Ga₃AlNPAs₂ in Cm; r2SCAN; mean nearest-neighbour distance of Ga 2.032 Å; mean nearest-neighbour distance of Al 1.916 Å
Ca2FeN2 in C2/m, P substituting for N (next to 2 Fe), 1 in 12; PBEsol (remark: not the ground state); density of states within about 0.4 eV of the Fermi energy 0.379 states/eV per atom; electron spin polarization in an energy window around EF -4.37 %; total spin magnetic moment of the cell 11.59 μB; maximum atom-resolved spin moment 1.450 μB
Sc3Pt2Al in Immm, (100) surface, 5.3 Å film; PET-OMat-S (machine-learned potential); surface energy γ 1.4 J m⁻²
ordered Cd₀.₂Hg₀.₈S₀.₄Se₀.₆ in I-4m2, (100) surface plane, 8.5 Å film; vdW-DF3-opt1; conduction band minimum below the vacuum level 5.0 eV
Cu₃NiPt in Imm2, (110) surface plane, 8.4 Å film; HSE06; density of states within about 0.2 eV of the Fermi energy 0.347 states/eV per atom
Ga₂CuPd₃ in Ibam, (010) surface plane, 13.1 Å film; r2SCAN; surface energy γ 1.2 J m⁻²
Rh₄LaGe₂ in P4₂/mnm, neutral vacancy on the La sublattice (V_La), 28-atom cell, from the pure elements; rMS-RPBEl (remark: doubtful: it includes the strain energy of another functional's geometry); formation energy E_f 3.9 eV
Ga₆ZrMg in P4/mmm, neutral Ga antisite on the Mg site (Ga_Mg), 32-atom cell; PBEsol; density of states within about 0.4 eV of the Fermi energy 0.374 states/eV per atom
Mo₁₁VTa₁₂C₄N₁₂ in I4mm; r2SCAN; a-axis length 6.089 Å; lattice parameter c 25.17 Å
Al₃Ga₄ZnCa₂ in P-4m2, Sn dopant on a Zn site (Sn_Zn), 1 in 4; r2SCAN; density of states within about 0.4 eV of the Fermi energy 0.193 states/eV per atom
KLi2Sb in Pmmn; r2SCAN; mean atomic volume 28 Å3/atom
MoTa₅ in Cmmm, (010) surface plane, 20.8 Å film; N12; surface energy γ 2.8 J m⁻²
Ni₆W₇ in R-3m, (10-11) surface plane, 4.1 Å film; r²SCAN+rVV10; workfunction 4.7 eV
Pt₂Nb in I4/mmm, (110) surface plane, 7.2 Å film; vdW-DF-cx; density of states within about 0.2 eV of the Fermi energy 0.642 states/eV per atom
wolframite-type magnesium molybdate, Ge dopant on an O site (Ge_O) (next to 1 Mg and 2 Mo), 1 in 16; r2SCAN (remark: doubtful: two programs disagree under PBEsol); substitutional energy 6.1 eV
GaNi₂La in P6₃/mmc, (10-10) surface plane, 7.2 Å film; HSE06 (remark: doubtful: it includes the strain energy of another functional's geometry); surface energy γ 1.5 J m⁻²